DFT results

ZrNbRu2 (Fm-3m, No. 225), neutral Zr vacancy, 32-atom supercell, elemental reference states | GGA-PBEsol | formation energy 2.1 eV